Relaxed structures from a DFT study of Si on Ga's site at the perfect screw dislocation in GaP (F-43m)

They can include metastable forms and reference structures, such as a clean host or a free molecule. Learned potentials proposed many of the starting structures, and made any amorphous part.

The defect in the dipole's cell (Ga287P288Si, charge +1), relaxed in r2SCAN:
576
Lattice="20.4179 -18.8984 1.9269 19.8643 18.8984 -1.9277 0 0 15.4207" pbc="T T T"
Ga 28.946 9.835 -0.939
P 13.308 8.985 -0.714
P 26.705 9.094 -0.726
Ga 13.303 6.626 -0.645
Ga 15.532 9.787 -0.571
Ga 24.451 13.032 -0.572
P 17.793 5.89 -0.482
P 24.489 5.929 -0.53
Ga 20.013 6.7 -0.466
P 20.007 9.058 -0.506
Ga 22.233 9.862 -0.544
P 15.531 12.148 -0.537
P 22.225 12.223 -0.486
Ga 17.752 12.956 -0.453
Ga 17.82 3.534 -0.342
P 17.731 15.315 -0.31
Ga 19.944 16.134 -0.283
Ga 39.156 0.384 0.025
P 19.871 18.489 -0.028
Ga 5.565 0.457 0.098
Ga 28.866 0.537 0.237
P 24.702 -3.523 0.373
Ga 13.577 -2.842 0.368
P 5.475 2.804 0.371
Ga 34.593 3.472 0.408
Ga 26.922 -2.721 0.494
P 32.368 2.634 0.565
Ga 7.7 3.553 0.609
Ga 11.351 -6.053 0.742
P 11.396 -3.735 0.662
P 7.7 5.925 0.712
P 29.22 -6.673 0.813
Ga 30.078 6.677 0.864
P 30.079 9.041 0.941
Ga 9.931 6.67 1.029
P 9.937 9.039 0.95
P 9.09 -6.703 1.072
Ga 31.441 -5.906 1.156
P 31.419 -3.508 1.248
Ga 27.857 3.656 1.241
P 27.815 5.985 1.168
Ga 12.177 9.783 1.167
Ga 25.59 9.881 1.241
P 12.237 2.68 1.295
P 14.436 5.859 1.326
P 25.591 12.247 1.31
Ga 16.66 6.659 1.423
Ga 23.362 6.723 1.397
P 16.655 9.019 1.374
P 23.361 9.083 1.368
Ga 18.878 9.825 1.422
Ga 14.405 12.932 1.376
P 4.555 -3.502 1.521
Ga 33.668 -2.807 1.525
Ga 6.768 -2.665 1.452
P 10.304 -0.553 1.503
P 25.622 2.725 1.538
Ga 14.451 3.496 1.469
P 21.139 5.921 1.47
P 18.869 12.185 1.47
Ga 21.091 12.992 1.466
P 18.945 2.744 1.621
Ga 21.152 3.566 1.607
P 21.059 15.35 1.618
P 33.518 -0.457 1.831
Ga 12.442 0.355 1.845
Si 25.6 0.434 1.813
P 16.828 -0.433 1.949
P 23.484 -0.348 1.899
Ga 2.199 0.418 1.927
Ga 19.029 0.393 1.898
Ga 35.77 0.359 1.93
P 6.686 -0.326 2.005
P 19.225 -16.158 2.201
Ga 21.441 -15.34 2.217
P 21.349 -3.529 2.202
Ga 16.887 -2.79 2.19
Ga 23.572 -2.738 2.243
P 19.154 -6.709 2.35
P 14.675 -3.605 2.315
P 35.729 2.706 2.29
Ga 4.362 3.583 2.311
P 21.416 -12.979 2.351
Ga 16.94 -12.248 2.393
Ga 23.639 -12.176 2.424
P 16.935 -9.883 2.445
Ga 19.16 -9.075 2.397
Ga 14.683 -5.965 2.443
Ga 21.377 -5.9 2.354
P 14.711 -13.057 2.487
P 23.636 -9.811 2.453
P 25.865 -6.643 2.512
P 28.132 -3.486 2.53
Ga 10.198 -2.801 2.499
Ga 25.861 -9.009 2.583
P 8.825 2.884 2.623
Ga 31.233 3.504 2.624
Ga 12.457 -9.112 2.651
P 12.461 -6.756 2.666
Ga 28.105 -5.872 2.69
P 31.224 5.87 2.723
Ga 28.905 0.584 2.829
Ga 8.744 0.563 2.896
Ga 28.951 9.852 2.918
P 11.077 5.872 3.023
P 32.599 -6.757 3.078
Ga 7.965 -5.864 3.059
P 28.977 2.893 3.133
Ga 11.076 3.498 3.12
Ga 26.711 6.734 3.147
P 13.297 9.019 3.145
P 26.712 9.093 3.14
P 7.988 -3.488 3.22
Ga 30.347 -2.8 3.248
Ga 13.305 6.651 3.213
P 24.491 5.926 3.309
P 20.004 9.051 3.347
Ga 15.527 9.799 3.284
Ga 22.23 9.855 3.31
P 15.52 12.161 3.318
Ga 24.449 13.024 3.277
P 34.812 -3.606 3.432
P 17.786 5.879 3.373
Ga 20.007 6.692 3.389
P 22.224 12.215 3.366
Ga 17.744 12.964 3.405
Ga 3.408 -2.727 3.506
P 15.588 2.703 3.455
Ga 17.807 3.519 3.515
Ga 24.489 3.569 3.463
P 17.715 15.325 3.548
Ga 37.027 -2.792 3.556
P 22.277 2.78 3.555
Ga 19.931 16.141 3.577
P 26.785 -0.28 3.659
P 3.265 -0.381 3.836
P 20.169 -0.406 3.834
P 36.961 -0.436 3.797
Ga 15.632 0.358 3.818
Ga 22.355 0.436 3.828
Ga 39.169 0.386 3.847
P 19.845 18.495 3.84
P 13.386 -0.458 3.918
Ga 5.447 0.424 3.919
Ga 32.574 0.358 3.901
P 22.565 -16.125 4.122
P 18.013 -3.579 4.129
Ga 20.223 -2.761 4.105
Ga 18.091 -15.381 4.158
P 24.686 -3.504 4.236
Ga 13.526 -2.809 4.222
P 30.426 -0.552 4.245
P 5.487 2.796 4.228
P 18.067 -13.019 4.3
Ga 20.291 -12.208 4.286
P 20.283 -9.845 4.327
P 22.5 -6.673 4.308
Ga 18.033 -5.94 4.272
Ga 26.891 -2.689 4.285
Ga 34.599 3.496 4.28
P 24.759 -12.956 4.358
Ga 15.817 -9.107 4.388
Ga 22.508 -9.04 4.364
P 15.814 -6.747 4.355
Ga 24.726 -5.878 4.398
Ga 13.596 -12.265 4.459
Ga 26.983 -12.171 4.529
P 13.593 -9.909 4.529
P 26.984 -9.811 4.534
P 11.28 -3.51 4.497
P 32.38 2.681 4.454
Ga 7.689 3.67 4.505
Ga 11.301 -5.905 4.59
P 7.683 6.002 4.581
P 29.229 -6.701 4.674
Ga 30.079 6.675 4.715
Ga 29.219 -9.065 4.755
P 9.94 9.049 4.81
P 30.082 9.039 4.79
P 9.081 -6.678 4.933
Ga 9.936 6.684 4.884
Ga 31.491 -6.055 5.003
P 27.845 5.93 5.037
P 31.534 -3.735 5.085
Ga 27.847 3.565 5.146
Ga 12.176 9.791 5.056
Ga 25.58 9.886 5.093
P 12.224 2.632 5.179
P 14.43 5.841 5.178
Ga 23.361 6.712 5.248
P 16.653 9.015 5.224
P 23.358 9.074 5.219
P 25.576 12.243 5.167
Ga 14.404 12.929 5.247
Ga 6.787 -2.701 5.28
Ga 14.444 3.471 5.333
P 21.136 5.919 5.323
Ga 16.655 6.652 5.278
Ga 18.879 9.824 5.274
P 18.873 12.186 5.32
Ga 21.097 12.995 5.317
P 4.562 -3.517 5.368
Ga 33.719 -2.843 5.379
P 25.621 2.811 5.39
Ga 8.716 0.521 5.514
P 18.944 2.742 5.472
Ga 21.152 3.565 5.466
P 21.07 15.356 5.465
Ga 25.68 0.472 5.644
P 33.774 -0.486 5.699
P 16.829 -0.44 5.74
Ga 19.025 0.388 5.716
P 6.579 -0.375 5.793
P 23.482 -0.37 5.764
Ga 2.19 0.418 5.813
Ga 35.93 0.363 5.787
Ga 12.353 0.319 5.914
Ga 16.879 -2.794 6.029
P 19.225 -16.16 6.051
Ga 21.441 -15.345 6.067
P 14.669 -3.612 6.137
P 21.344 -3.541 6.067
Ga 23.554 -2.721 6.114
P 35.758 2.704 6.14
P 21.417 -12.984 6.204
P 19.151 -6.711 6.21
Ga 21.373 -5.904 6.215
Ga 4.358 3.582 6.15
Ga 16.944 -12.241 6.252
Ga 23.64 -12.178 6.279
P 16.936 -9.878 6.305
P 23.632 -9.816 6.307
Ga 19.161 -9.074 6.256
Ga 14.682 -5.971 6.283
P 28.083 -3.505 6.345
P 14.717 -13.041 6.354
Ga 25.86 -9.029 6.433
P 25.853 -6.663 6.362
P 8.82 2.76 6.413
Ga 12.456 -9.112 6.473
P 12.454 -6.753 6.462
Ga 28.082 -5.877 6.526
P 30.426 -0.566 6.55
Ga 31.187 3.509 6.508
Ga 10.197 -2.895 6.567
P 31.209 5.875 6.584
Ga 28.947 9.839 6.772
Ga 7.945 -5.876 6.927
Ga 30.337 -2.891 6.888
P 10.292 -0.57 6.909
P 11.064 5.867 6.874
P 32.593 -6.748 6.994
P 28.966 2.769 7.049
Ga 11.038 3.499 6.95
Ga 26.703 6.749 6.975
P 13.308 8.985 6.997
P 26.706 9.099 6.983
P 7.949 -3.514 7.106
Ga 13.303 6.626 7.066
Ga 15.532 9.787 7.14
Ga 24.452 13.032 7.137
P 17.795 5.889 7.228
P 24.484 5.944 7.171
Ga 20.015 6.698 7.245
P 20.008 9.057 7.203
Ga 22.234 9.86 7.163
P 15.531 12.148 7.174
P 22.226 12.222 7.222
P 34.806 -3.611 7.32
P 15.613 2.709 7.316
Ga 24.492 3.589 7.319
Ga 17.752 12.956 7.258
Ga 37.019 -2.795 7.428
Ga 3.422 -2.719 7.354
P 22.279 2.778 7.406
Ga 17.821 3.532 7.37
P 17.73 15.315 7.401
Ga 19.943 16.134 7.428
Ga 32.496 0.322 7.543
P 26.721 -0.371 7.645
Ga 22.324 0.425 7.649
P 3.347 -0.369 7.695
P 20.122 -0.403 7.688
P 36.956 -0.441 7.712
Ga 15.795 0.367 7.666
Ga 39.155 0.384 7.735
P 19.87 18.489 7.683
P 13.644 -0.485 7.754
Ga 5.564 0.457 7.808
Ga 28.856 0.53 7.942
P 22.558 -16.123 7.981
Ga 18.105 -15.372 8.014
P 17.993 -3.575 7.982
Ga 20.203 -2.758 7.955
Ga 20.296 -12.208 8.14
Ga 18.021 -5.937 8.126
P 24.701 -3.517 8.089
Ga 13.578 -2.841 8.078
P 5.475 2.804 8.081
Ga 34.591 3.472 8.119
P 18.074 -13.014 8.154
P 24.761 -12.954 8.216
P 20.285 -9.847 8.182
Ga 15.806 -9.103 8.245
Ga 22.509 -9.043 8.221
P 15.798 -6.74 8.212
P 22.5 -6.681 8.164
Ga 26.922 -2.699 8.175
Ga 13.582 -12.25 8.318
Ga 24.723 -5.879 8.252
P 32.368 2.633 8.276
Ga 7.7 3.554 8.319
Ga 26.98 -12.15 8.413
P 13.574 -9.883 8.385
P 26.984 -9.792 8.402
P 11.396 -3.734 8.371
P 7.7 5.926 8.422
P 29.219 -6.671 8.522
Ga 11.351 -6.052 8.452
Ga 29.224 -9.045 8.611
Ga 30.083 6.69 8.576
Ga 9.93 6.673 8.74
P 9.935 9.043 8.662
P 30.085 9.051 8.652
P 9.091 -6.7 8.782
Ga 31.439 -5.903 8.866
P 27.828 6.007 8.879
Ga 12.176 9.785 8.877
P 31.416 -3.505 8.958
P 12.238 2.68 9.005
Ga 27.833 3.681 8.954
P 14.437 5.858 9.037
Ga 25.591 9.885 8.951
P 25.592 12.25 9.02
Ga 16.662 6.658 9.134
Ga 23.362 6.731 9.105
P 16.656 9.019 9.084
P 23.361 9.089 9.077
Ga 18.88 9.825 9.132
Ga 14.403 12.933 9.086
P 4.555 -3.502 9.23
Ga 33.665 -2.807 9.235
Ga 6.768 -2.664 9.162
P 10.306 -0.552 9.213
P 25.631 2.8 9.233
Ga 14.452 3.496 9.18
P 21.141 5.921 9.18
P 18.87 12.184 9.18
Ga 21.093 12.99 9.175
P 18.947 2.742 9.332
Ga 21.157 3.562 9.316
P 21.06 15.348 9.328
P 33.52 -0.457 9.54
Ga 25.585 0.432 9.529
P 23.409 -0.381 9.616
Ga 2.198 0.418 9.637
Ga 12.445 0.355 9.556
Ga 19.025 0.39 9.607
Ga 35.77 0.359 9.64
P 16.824 -0.434 9.659
P 6.687 -0.326 9.715
P 19.225 -16.158 9.912
Ga 21.44 -15.34 9.928
P 21.333 -3.55 9.912
Ga 16.885 -2.791 9.9
P 14.674 -3.604 10.025
Ga 23.543 -2.73 9.951
P 35.729 2.706 10.001
Ga 4.361 3.583 10.021
P 21.415 -12.98 10.061
Ga 16.939 -12.251 10.104
Ga 23.638 -12.176 10.134
Ga 19.156 -9.081 10.108
P 19.145 -6.718 10.06
Ga 21.365 -5.91 10.065
P 14.711 -13.058 10.197
P 16.932 -9.887 10.155
P 23.635 -9.812 10.163
P 25.863 -6.641 10.222
Ga 14.684 -5.963 10.153
P 28.124 -3.48 10.235
Ga 10.199 -2.8 10.209
Ga 25.86 -9.006 10.293
P 8.825 2.885 10.333
Ga 31.224 3.5 10.334
Ga 12.461 -9.106 10.362
P 12.462 -6.752 10.377
Ga 28.101 -5.86 10.396
P 31.224 5.868 10.432
Ga 8.745 0.563 10.606
Ga 28.882 0.569 10.561
Ga 28.952 9.857 10.629
P 11.077 5.873 10.732
P 32.597 -6.755 10.789
Ga 7.966 -5.862 10.77
P 28.968 2.887 10.833
Ga 11.077 3.499 10.83
P 7.989 -3.486 10.93
Ga 13.305 6.652 10.923
Ga 26.711 6.744 10.854
P 13.297 9.019 10.855
P 26.713 9.101 10.852
Ga 30.335 -2.798 10.956
P 24.486 5.952 11.027
Ga 15.528 9.799 10.994
Ga 22.232 9.854 11.023
P 15.52 12.161 11.028
Ga 24.45 13.024 10.988
P 34.81 -3.606 11.142
Ga 24.496 3.597 11.14
P 17.789 5.879 11.084
Ga 20.009 6.693 11.097
P 20.005 9.051 11.058
P 22.225 12.215 11.078
Ga 17.744 12.964 11.114
Ga 3.408 -2.727 11.216
P 15.589 2.703 11.166
Ga 17.808 3.518 11.225
Ga 37.025 -2.792 11.267
P 22.287 2.78 11.26
P 17.715 15.324 11.258
Ga 19.931 16.14 11.287
P 3.265 -0.381 11.546
P 36.959 -0.436 11.509
P 26.824 -0.325 11.459
Ga 15.634 0.358 11.53
Ga 22.333 0.427 11.516
P 13.389 -0.458 11.63
P 20.149 -0.407 11.555
Ga 5.447 0.425 11.629
Ga 32.58 0.356 11.614
Ga 39.167 0.385 11.559
P 19.845 18.495 11.551
P 22.564 -16.126 11.832
P 18.009 -3.582 11.84
Ga 20.218 -2.762 11.811
Ga 18.09 -15.382 11.869
P 24.692 -3.503 11.936
Ga 13.527 -2.808 11.933
P 5.487 2.796 11.938
P 18.066 -13.02 12.011
Ga 20.29 -12.21 11.997
P 20.282 -9.847 12.037
P 22.498 -6.677 12.016
Ga 18.03 -5.942 11.982
Ga 26.901 -2.665 12.004
P 30.437 -0.549 11.954
Ga 34.599 3.496 11.99
P 24.759 -12.956 12.068
Ga 15.816 -9.109 12.099
Ga 22.507 -9.041 12.075
P 15.812 -6.749 12.066
Ga 24.722 -5.87 12.104
Ga 13.594 -12.267 12.169
Ga 26.983 -12.169 12.239
P 13.593 -9.91 12.24
P 26.983 -9.809 12.243
P 11.281 -3.508 12.208
P 32.381 2.681 12.16
Ga 7.689 3.671 12.215
Ga 11.302 -5.903 12.301
P 7.683 6.002 12.291
P 29.224 -6.691 12.386
Ga 30.079 6.674 12.421
Ga 29.217 -9.057 12.466
P 30.082 9.038 12.5
P 9.939 9.051 12.519
P 9.083 -6.674 12.644
Ga 9.935 6.685 12.593
Ga 31.488 -6.053 12.714
P 27.844 5.93 12.743
P 31.53 -3.733 12.793
Ga 27.847 3.565 12.838
Ga 12.176 9.791 12.765
Ga 25.58 9.888 12.805
P 12.225 2.632 12.89
P 14.431 5.841 12.888
P 16.654 9.016 12.934
P 23.358 9.078 12.937
P 25.576 12.244 12.88
Ga 6.787 -2.7 12.991
Ga 14.444 3.472 13.043
P 21.136 5.923 13.035
Ga 16.656 6.652 12.987
Ga 23.36 6.716 12.965
Ga 18.879 9.824 12.984
P 18.873 12.185 13.03
Ga 14.404 12.929 12.956
Ga 21.098 12.995 13.028
P 4.563 -3.516 13.079
Ga 33.715 -2.843 13.09
P 25.619 2.815 13.081
Ga 8.717 0.521 13.224
P 18.947 2.743 13.184
Ga 21.154 3.569 13.158
P 21.07 15.356 13.175
Ga 25.676 0.479 13.342
P 33.773 -0.487 13.415
Ga 19.023 0.389 13.434
P 6.579 -0.375 13.503
P 16.828 -0.439 13.459
P 23.482 -0.371 13.461
Ga 2.19 0.418 13.523
Ga 35.929 0.363 13.501
Ga 12.353 0.319 13.625
Ga 16.88 -2.794 13.741
P 19.225 -16.16 13.761
Ga 21.44 -15.345 13.778
P 14.67 -3.612 13.849
P 21.345 -3.541 13.774
Ga 23.557 -2.723 13.807
P 21.417 -12.984 13.914
P 19.151 -6.711 13.92
Ga 21.373 -5.905 13.922
P 35.757 2.704 13.85
Ga 4.358 3.582 13.861
Ga 16.944 -12.241 13.962
Ga 23.64 -12.178 13.99
P 16.936 -9.878 14.016
P 23.632 -9.816 14.017
Ga 19.161 -9.074 13.966
Ga 14.683 -5.971 13.994
P 14.718 -13.041 14.064
Ga 25.86 -9.028 14.143
P 25.852 -6.662 14.069
P 28.079 -3.494 14.068
P 8.82 2.76 14.123
Ga 12.456 -9.113 14.183
P 12.455 -6.753 14.173
Ga 28.078 -5.87 14.243
Ga 31.194 3.505 14.211
Ga 10.197 -2.895 14.277
P 30.417 -0.573 14.257
P 31.206 5.87 14.292
Ga 7.945 -5.875 14.638
Ga 30.336 -2.898 14.601
P 10.292 -0.57 14.619
P 11.064 5.866 14.583
P 32.592 -6.748 14.703
P 28.964 2.762 14.746
Ga 11.038 3.499 14.659
Ga 26.705 6.744 14.681
P 7.949 -3.513 14.817
P 34.806 -3.611 15.03
P 15.613 2.71 15.026
Ga 24.486 3.569 15.002
Ga 37.019 -2.795 15.138
Ga 3.422 -2.719 15.065
P 22.273 2.786 15.113
Ga 32.491 0.321 15.257
Ga 22.34 0.44 15.332
P 3.347 -0.369 15.405
P 20.142 -0.399 15.409
P 26.681 -0.356 15.424
P 36.957 -0.442 15.424
Ga 15.792 0.368 15.38
P 13.643 -0.485 15.466
P 22.558 -16.123 15.691
Ga 18.105 -15.371 15.725
P 17.998 -3.572 15.694
Ga 20.211 -2.756 15.662
Ga 18.024 -5.935 15.837
P 18.075 -13.014 15.865
P 24.761 -12.954 15.926
Ga 20.297 -12.207 15.85
P 20.286 -9.846 15.892
Ga 22.509 -9.043 15.931
P 15.801 -6.739 15.923
P 22.5 -6.68 15.873
Ga 13.581 -12.252 16.028
Ga 15.807 -9.102 15.956
Ga 24.725 -5.887 15.961
Ga 26.98 -12.15 16.123
P 13.573 -9.885 16.096
P 26.985 -9.792 16.112
Ga 29.225 -9.047 16.322
